Calculations on β-USi2 [P6/mmm] (+1% biaxial strain in the (10-10) plane) with PBEsol+SOC yield a net spin moment of 0.35 μB per atom.

Calculations on BaLuFe₄O₇ (barium lutetium iron oxide) [I4̄] with DFT-PBEsol yield a net spin moment of 1.31 μB per atom.

Calculations on the Cr-Ga-Al compound CrGaAl₂ [I4/mmm] with vdW-DF-cx yield a net spin moment of 0.00 μB per atom.

With DFT-r2SCAN, we obtain for SrMnSn₂O₇ (strontium manganese tin oxide) [Ama2] a net spin moment of 0.27 μB per atom.

With DFT (LDA), we obtain for the Co-Ag-Cu compound CoAg₃Cu₂ [C2/m] (FM configuration) a net spin moment of 0.26 μB per atom.

Calculations on CoIn₂PbO₆ (cobalt indium lead oxide) [R3] with DFT-PBEsol yield a net spin moment of 0.31 μB per atom.

With DFT-r2SCAN, we obtain for Ca2IrInO6 [C2/m] a net spin moment of 0.20 μB per atom.

With DFT-r2SCAN, we obtain for the Ta-Ti-Co compound TaTiCo₆ [Pmm2] (under biaxial strain of +2% in the (001) plane) (remark: doubtful) a net spin moment of 0.90 μB per atom.

Calculations on TaMnNi5Rh [Pmmm] with SCAN yield a net spin moment of 0.68 μB per atom.

With DFT-PBEsol, we obtain for the Co-Al compound Co₅Al₇ [Amm2] a net spin moment of 0.06 μB per atom.

Calculations on CrRuFeGa [F-43m] with DFT-PBEsol yield a net spin moment of 0.26 μB per atom.

With DFT-r2SCAN, we obtain for the Ru-Fe-Co-Ga compound RuFeCoGa [P4₂/mmc] a net spin moment of 1.18 μB per atom.

Calculations on Eu2Zn7Al [P-4m2] (+2% uniaxial strain along [110]) with DFT-r2SCAN yield a net spin moment of 1.41 μB per atom.

With WC, we obtain for Na₂LiFeH₆ (sodium lithium iron hydride) [P3̄m1] a net spin moment of 0.10 μB per atom.

With vdW-DF2, we obtain for Y₂Fe₃CoGe₄ (yttrium iron cobalt germanide) [C222] a net spin moment of 0.00 μB per atom.

Calculations on HfZrTiVS₈ [P2/m] with r2SCAN+rVV10 yield a net spin moment of 0.08 μB per atom.

Calculations on WMnSe₄ (tungsten manganese selenide) [C2/m] with DFT-HSE06 yield a net spin moment of 0.47 μB per atom.

With r2SCAN+rVV10, we obtain for Mn₂CoS₂O₄ [Cm] (+1.6% [010] uniaxial strain, lateral dimensions fixed) a net spin moment of 0.74 μB per atom.

Calculations on ScIrFeB₂ (scandium iridium iron boride) [I4̄m2] with DFT (LDA) yield a net spin moment of 0.34 μB per atom.

Calculations on the Fe-Rh-Ga compound Fe₄RhGa₅ [P4/mmm] with rSCAN yield a net spin moment of 0.76 μB per atom.

Calculations on the Co-Pt-Ni compound CoPt₃Ni₄ [Imm2] (under biaxial strain of +2% in the (100) plane) with DFT-HSE06 (remark: doubtful: the cells may be in different spin or electronic states, so their differences needn't come from the stated change) yield a net spin moment of 0.86 μB per atom.

With DFT-PBEsol, we obtain for Rb2FeO4 [Cmcm] (spins alternating (001) planes) a net spin moment of 0.00 μB per atom.

Calculations on neptunium monophosphide [Fm3̄m] with DFT-r2SCAN yield a net spin moment of 1.91 μB per atom.

With DFT-PBEsol, we obtain for the Pt-Ni compound Pt₅Ni [Cmmm] a net spin moment of 0.22 μB per atom.